At the r2SCAN meta-GGA level, La6MgZn3 (P21/m) shows a mean La Bader volume of 29.1 Å³, a mean Mg Bader volume of 29.9 Å³ and a mean Zn Bader volume of 28.5 Å³.

According to r2SCAN meta-GGA, Ni2Cu5Zn2 (Cm) has a resistivity × MFP, worst axis of 11.8 ×10⁻¹⁶ Ω m².